Simulation summary

At the r2SCAN level, the hydrogen interstitial in tetragonal LaAu3In4 (space group P4/mmm, tetragonal) shows a H–host binding energy for a single guest atom of -0.21 eV, an effective volume of one added hydrogen atom of 4.0 Å^3 and a M_tot(host cell + one H atom) − M_tot(host cell) of 0.00 Bohr magnetons.